First-principles data

According to r²SCAN+rVV10, a shorted capacitor of polar (Pca21) Hf0.5Zr0.5O2 (001) between Mo(110) electrodes (8 cation planes thick, ordered alloy, bcc Mo strained to fit the film, abrupt single-domain model, polarization counted from cubic fluorite, with Ti in place of all the outermost cations at its top interface, polarized away from the top interface, at the interface that the polarization points toward) (remark: not checked against measurements) has an areal density of contacts from the film's O to the electrode's Mo of 11.4 per nm², a shortest length of contacts from the film's O to the electrode's Mo of 2.12 Å, a mean length of contacts from the film's O to the electrode's Mo of 2.18 Å, an areal density of contacts from the film's Hf to the electrode's Mo of 13.9 per nm², a shortest length of contacts from the film's Hf to the electrode's Mo of 2.80 Å and a mean length of contacts from the film's Hf to the electrode's Mo of 3.26 Å.

At the r²SCAN+rVV10 level, a shorted capacitor of polar (Pca21) Hf0.5Zr0.5O2 (111) between Mo-ended MoN(0001) electrodes (6 cation planes thick, ordered alloy, NiAs-type MoN strained to fit the film, abrupt single-domain model, polarization counted from cubic fluorite, at the interface that the polarization points toward) (remark: not checked against measurements; the electrode is strained by up to 5.4%) shows an areal density of contacts from the film's O to the electrode's Mo of 17.7 per nm², a shortest length of contacts from the film's O to the electrode's Mo of 2.16 Å, a mean length of contacts from the film's O to the electrode's Mo of 2.29 Å, an areal density of contacts from the film's Zr to the electrode's Mo of 19.9 per nm², a shortest length of contacts from the film's Zr to the electrode's Mo of 2.78 Å and a mean length of contacts from the film's Zr to the electrode's Mo of 3.40 Å.

At the r²SCAN+rVV10 level, a t-phase (P42/nmc) HfO2(100) capacitor with shorted top and bottom Mo(110) electrodes (8 cation planes thick, clamped to the polar phase's lattice, pseudocubic indices, fourfold axis in the plane along the polar phase's long axis, bcc Mo strained to fit the film, abrupt single-domain model, at the narrower of its two interfaces) (remark: not checked against measurements; the film reconstructed here) shows an areal density of contacts from the film's O to the electrode's Mo of 17.8 per nm², a shortest length of contacts from the film's O to the electrode's Mo of 2.11 Å, a mean length of contacts from the film's O to the electrode's Mo of 2.20 Å, an areal density of contacts from the film's Hf to the electrode's Mo of 29.3 per nm², a shortest length of contacts from the film's Hf to the electrode's Mo of 2.71 Å and a mean length of contacts from the film's Hf to the electrode's Mo of 3.36 Å.